First-principles data

Calculations on YbHgSn in P63mc (+1% biaxial strain in the (0001) plane) with WC (remark: doubtful) yield an electronic density of states near the Fermi level (within about 0.2 eV) of 1.011 states/eV per atom.
Calculations on Sc2SbBi in P63/mmc (+0.5% biaxial strain in the (0001) plane) with DFT (PBEsol) yield an electronic density of states near the Fermi level (within about 0.2 eV) of 0.237 states/eV per atom, a strain energy E_s of 0.406 meV per atom and an average in-plane stress (tensile positive) of 0.486 GPa.
Calculations on Mg2HfPt3 in P4/mmm, #123 with optB86b-vdW yield an electronic density of states near the Fermi level (within about 0.2 eV) of 0.398 states/eV per atom.
With DFT-LDA, we obtain for K2MoBr6 in R-3, #148 an electronic density of states near the Fermi level (within about 0.2 eV) of 0.559 states/eV per atom, a spin polarization near E_F of 99.97 % and a maximum atom-resolved spin moment of 1.586 μ_B.
With optB88-vdW, we obtain for RuRh in Pmma an electronic density of states near the Fermi level (within about 0.2 eV) of 1.201 states/eV per atom and a ⟨v_F⟩ of 3.901 10⁵ m/s.
With v2-sregTM, we obtain for PbGeSi8 in R3m, #160 an electronic density of states near the Fermi level (within about 0.2 eV) of 0.109 states/eV per atom.
With DFT-LDA, we obtain for ScMn2Si2 in I4/mmm, #139 an electronic density of states near the Fermi level (within about 0.2 eV) of 0.626 states/eV per atom, a spin polarization near E_F of 24.02 % and a maximum atom-resolved spin moment of 1.617 μ_B.
Calculations on BaAl2H2 in P-3m1, #164 (lattice fixed to that of BaGa2H2) with HSE06 hybrid DFT yield an electronic density of states near the Fermi level (within about 0.2 eV) of 0.047 states/eV per atom.
Calculations on LaMgZn2 in Amm2 with optPBE-vdW yield an electronic density of states near the Fermi level (within about 0.2 eV) of 0.593 states/eV per atom and a ⟨v_F⟩ of 3.546 10⁵ m/s.
With DFT-LDA, we obtain for BaCa in Pm-3m an electronic density of states near the Fermi level (within about 0.2 eV) of 1.629 states/eV per atom and a ⟨v_F⟩ of 2.615 10⁵ m/s.
Calculations on Ge3PbC4 in Pm, #6 with GFN1-xTB (tight binding) yield an electronic density of states near the Fermi level (within about 0.2 eV) of 0.227 states/eV per atom.
With HSEsol+SOC, we obtain for ZrMo2VSi4 in Pmm2, #25 an electronic density of states near the Fermi level (within about 0.2 eV) of 0.433 states/eV per atom.
With HSE12s, we obtain for CaMgZn in I4mm, #107 (remark: doubtful: it relaxed to a cell whose proportions differ from the given one's by over 8%) an electronic density of states near the Fermi level (within about 0.2 eV) of 0.353 states/eV per atom and a ⟨v_F⟩ of 8.932 10⁵ m/s.
With DFT-LDA, we obtain for CoAlSi in P21/m, #11 an electronic density of states near the Fermi level (within about 0.2 eV) of 0.480 states/eV per atom.
Calculations on Cu2HgGeSTe2Se in Cm, #8 (lattice fixed to that of Cu2HgSiSTe2Se) with MS-PBEl yield an electronic density of states near the Fermi level (within about 0.2 eV) of 0.075 states/eV per atom.
Calculations on MgPd2Sn in Fm-3m, #225 with DFT (PBEsol) yield an electronic density of states near the Fermi level (within about 0.2 eV) of 0.352 states/eV per atom and a ⟨v_F⟩ of 9.686 10⁵ m/s.
With DFT (PBEsol), we obtain for ordered Hf0.5Ti0.5IrCuGa in P-4m2, #115 an electronic density of states near the Fermi level (within about 0.2 eV) of 0.677 states/eV per atom, a G_Hill of 31.72 GPa, an E_Hill of 90.18 GPa, an elastic modulus C11 of 262.0 GPa, an elastic modulus C12 of 122.8 GPa and an elastic modulus C13 of 188.7 GPa.
With WC, we obtain for BaNiPF in P4/nmm an electronic density of states near the Fermi level (within about 0.2 eV) of 0.415 states/eV per atom.
Calculations on NbRuNiAl in I-4m2, #119 (8 GPa) with DFT (PBEsol) yield an electronic density of states near the Fermi level (within about 0.2 eV) of 0.625 states/eV per atom and a ⟨v_F⟩ of 2.380 10⁵ m/s.
Calculations on Ge3S2Se2Te2 in P3m1, #156 with rVV10 yield an electronic density of states near the Fermi level (within about 0.2 eV) of 0.503 states/eV per atom.
Calculations on SrMgPd2 in R-3m, #166 with BLYP yield an electronic density of states near the Fermi level (within about 0.2 eV) of 0.443 states/eV per atom and a ⟨v_F⟩ of 5.470 10⁵ m/s.
Calculations on Ti3Te2 in I4/mmm, #139 (lattice fixed to that of Hf3Te2) with rev-vdW-DF2 yield an electronic density of states near the Fermi level (within about 0.2 eV) of 0.998 states/eV per atom.
With rMGGAC, we obtain for Mn2FePb in F-43m, #216 (remark: not the ground state; doubtful) an electronic density of states near the Fermi level (within about 0.2 eV) of 0.396 states/eV per atom, a ⟨v_F⟩ of 3.906 10⁵ m/s, a spin polarization near E_F of 9.31 % and a maximum atom-resolved spin moment of 3.989 μ_B.
With HISS+SOC, we obtain for MgTaPt2 in Pmm2 an electronic density of states near the Fermi level (within about 0.2 eV) of 0.414 states/eV per atom and a ⟨v_F⟩ of 5.796 10⁵ m/s.
Calculations on Nb6MoSn in Pm-3, #200 with MS1 (remark: doubtful) yield an electronic density of states near the Fermi level (within about 0.2 eV) of 0.628 states/eV per atom.
Calculations on VMo in Fd-3m with DFT-LDA yield an electronic density of states near the Fermi level (within about 0.2 eV) of 0.743 states/eV per atom and a ⟨v_F⟩ of 5.915 10⁵ m/s.
With vdW-DF-cx, we obtain for SrGa3 in R-3m, #166 an electronic density of states near the Fermi level (within about 0.2 eV) of 0.330 states/eV per atom and a ⟨v_F⟩ of 7.782 10⁵ m/s.
Calculations on LaZn3Al in I4mm, #107 with r2SCAN meta-GGA yield an electronic density of states near the Fermi level (within about 0.2 eV) of 0.399 states/eV per atom.
Calculations on MoIrSi in Imma, #74 (lattice fixed to that of MoIrAl) with BEEF-vdW yield an electronic density of states near the Fermi level (within about 0.2 eV) of 0.601 states/eV per atom.
Calculations on SrPd2P4 in I4/mmm, #139 with rSCAN yield an electronic density of states near the Fermi level (within about 0.2 eV) of 0.152 states/eV per atom.
With DFT (PBEsol), we obtain for BaIrTe in P-6m2, #187 an electronic density of states near the Fermi level (within about 0.2 eV) of 0.860 states/eV per atom, a direction-averaged Drude plasma frequency of 3.958 eV, an in-plane Drude plasma frequency of 4.745 eV, a free-carrier plasma energy in the c direction of 1.402 eV, an orientationally averaged ρλ figure of merit of 16.31 10⁻¹⁶ Ω m² and an ab-plane ρ × λ of 12.00 10⁻¹⁶ Ω m².
Calculations on SnWS3Se in P3m1, #156 with r2SCAN+rVV10 yield an electronic density of states near the Fermi level (within about 0.2 eV) of 0.256 states/eV per atom.